First-principles data

Si(110), with one H on each top Si atom, then modified (added H: 3.2 per nm²), recoil ejection of H from the surface, kick along the outward normal to the H atom, which has 1 H-Si bond to the surface and is outermost, 1.25 nm² cell at 0 K by r²SCAN+rVV10 on r²SCAN geometries (remark: the same calculation in r2SCAN missed its lab check on differences between elements' cohesive energies) -> unrelaxed removal energy of neutral H (all atoms fixed) 3.83 eV
Sb substituting for the Si of a Si dangling bond back-bonded to two N and one O, near the Si4O5N2/Si(001) interface, 4.1 Å deep in a-Si4O5N2, measured from interface 1 by hybrid DFT (HSE06) (remark: one site in one model; one charge is only metastable; includes a wider rearrangement of the stack; this method missed its lab check) -> 0/-1 trap level above the silicon valence band edge 1.49 eV
amorphous Ru35Ti65, melt-quenched, atoms at rest by r²SCAN + Kubo-Greenwood on PBEsol geometries (remark: this method missed its lab check on glasses; one sample is partly crystalline; a learned potential made the glass) -> electrical resistivity in the T → 0 limit 157 μΩ-cm
Sn(NMe2)4 adsorbed on hydroxylated bixbyite In2O3(111), with 3.4 bridging OH per nm², associative (non-dissociative) adsorption at 0.56 nm⁻² by r²SCAN+rVV10 (remark: a bond of the surface opens) -> energy cost of deforming the surface to its adsorbed geometry 1.03 eV, adsorbate distortion energy 1.21 eV, interaction energy between the deformed adsorbate and the deformed surface -4.49 eV, dispersion component of the adsorption energy from the nonlocal correlation functional -1.01 eV
amorphous indium gallium zinc oxide with an atomic ratio of In:Ga:Zn = 5:1:6, O atom (bonded to 1 In and 3 Zn; 3.37 Å from the defect) at an O vacancy (charge 0; the missing O was bonded to 3 In; nearest metals In at 1.5 Å, In at 2.2 Å, In at 2.6 Å, In at 3.5 Å and Zn at 3.5 Å) by DFT (r2SCAN) (remark: such values missed their lab check; a learned potential made the glass; includes a lasting rearrangement of the glass) -> ¹⁷O QCC (C_Q) -3.01 MHz, η_Q 0.51
Si2N2O (space group Cmc21), Bi on Si's site, charge 0, spin 1/2, about C1 symmetry, nucleus: O with 1 Si at 1.63 Å and 1 Bi at 2.10 Å, with the most spin by r²SCAN on HSE06 geometries -> site spin magnetisation (Voronoi-cell integration) 0.284 electrons
gaseous TaCl5(OH2), name: aquapentachlorotantalum by G0W0@ωB97X-D3(BJ)//ωB97X-D3(BJ) (remark: not checked against measurements) -> electron binding energy of occupied level 13, numbered downward from the highest with degenerate levels taken together 17.8 eV, electron binding energy of occupied level 14, numbered downward from the highest with degenerate levels taken together 21.2 eV, electron binding energy of occupied level 15, numbered downward from the highest with degenerate levels taken together 24.6 eV, electron binding energy of occupied level 16, numbered downward from the highest with degenerate levels taken together 25.3 eV, electron binding energy of occupied level 17, numbered downward from the highest with degenerate levels taken together 34.7 eV
elementary step Si3H8* → SiH3SiHSiH3* + H* on the Cl-precovered (8.8 per nm²) Si-terminated RhSi(011) surface of MnP type, axes b < a < c, in-plane cell area 1.58 nm² by optB88-vdW//rev-vdW-DF2 (remark: the same calculation in rev-vdW-DF2 missed its lab check on clean surfaces' barriers; an adsorbed state may be short-lived; the barrier may be far too high, as the path may not begin at the reactant's lowest pose; the layer rearranges into a higher form than its reference, and a lower one may exist; the barrier may be too low, as DFT didn't follow the whole path) -> reverse activation energy relative to the separately adsorbed products 1.71 eV
a-InZnO (In:Zn = 2:1), O atom (bonded to 2 In and 1 Zn; 3.32 Å from the defect) at interstitial H (charge +1; as a hydroxyl; nearest metals In at 2.6 Å, In at 2.6 Å, In at 2.9 Å, In at 3.4 Å and In at 3.5 Å) by HSE06 on r²SCAN geometries (remark: such values missed their lab check; a learned potential made the glass) -> ¹⁷O QCC (C_Q) 3.98 MHz
N on O's site near the interface of Al2O3 on Al0.25Ga0.75N(0001), 4.5 Å into the amorphous Al2O3 from interface 2, the N face, (000-1), of Al0.25Ga0.75N against Al2O3, at a site bonded to 3 Al by hybrid DFT (HSE06) (remark: one site in one model; this method missed its lab check; includes rebonding) -> vertical transition level relative to the valence band maximum of Al0.25Ga0.75N, q = 0 → -1 3.96 eV, ionic relaxation energy in charge state -1 after a vertical transition from charge state 0 2.08 eV, vertical transition level relative to the valence band maximum of Al0.25Ga0.75N, q = -1 → 0 0.02 eV, ionic relaxation energy in charge state 0 after a vertical transition from charge state -1 1.87 eV, mass-weighted distortion ΔQ (0/-1) 4.0 amu^½ Å
zirconium carbide (ZrC) (space group Fm-3m), manganese diffusion via vacancies, C sublattice, paired with V_C, rich limits at the elemental references or the onset of spontaneous vacancy formation, other compounds not considered by DFT (r2SCAN) (remark: this method missed its lab check; a lower path may be missing; diffusion in real samples may be far faster) -> E_a for diffusion, equilibrium c_v, Zr-rich 2.18 eV, E_a for diffusion, equilibrium c_v, C-rich 3.32 eV
a parallel bilayer of CdI2-type ZnBr2 on PtSe2 in AbC BcA stacking, sites lettered from the bottom, anions in capitals, strained to a common lattice by HSE06 on r²SCAN+rVV10 geometries (remark: not checked against measurements) -> valence-band maximum (VBM) at Γ vs. vacuum above the slab -6.000 eV, layer-resolved VBM weight (layer 1, numbered bottom to top) 100 %, layer-resolved VBM weight (layer 2, numbered bottom to top) 0.00 %, CBM with respect to the top-surface vacuum level (at 0.44 of the distance from Γ to M) -4.042 eV, layer-resolved CBM weight (layer 1, numbered bottom to top) 98 %, layer-resolved CBM weight (layer 2, numbered bottom to top) 2 %
F-terminated m-HfO2(-111) (18.3 F nm⁻²), Al atom (bonded to 2 C, and to F of the surface) of intact adsorbed AlMe3, adsorption density 0.76 nm⁻² by HSE06 ΔSCF on r²SCAN+rVV10 geometries (remark: its lab check passed, but had no case like this; the surface is metastable, as it has a lower form; partly dissociated, with a bond stretched by over 18%; its calibration, in a metal, may not carry over; at best metastable, as a reacted form is lower; a bond of the surface opens) -> Al 2p3/2 core ionization energy (relative to the vacuum level of the surface with no adsorbate, calibrated using one experimental peak) 80.47 eV
bixbyite scandium oxide, Va_O–Zr_Sc, charge-state-specific ground-state geometry by hybrid DFT (HSE06) (remark: not checked against measurements) -> relaxation volume in charge state 0 1.8 Å^3
reaction Ti(CH3)Cl3* → TiCl3* + CH3* on Al-terminated γ-TiAl(110) precovered with 3.7 CH3CH(CH2)CH3 per nm², in-plane cell area 1.37 nm² by RPBE//rev-vdW-DF2 (remark: the saddle has no imaginary mode on a rigid slab; the layer rearranges into a higher form than its reference, and a lower one may exist; may include a further rebuilding of the surface) -> difference in gas-referenced transition-state energy between the covered and clean surfaces (covered − clean) 3.12 eV
rock salt AlN with Mg on 12.5% of the cation sites and Hf on 12.5% of the cation sites, stress-free, one quasi-random Al36Mg6Hf6N48 cell by DFT (LDA) (remark: the same calculation in r2SCAN+rVV10 missed its lab check) -> total energy difference with respect to the wurtzite phase 120.4 meV per formula unit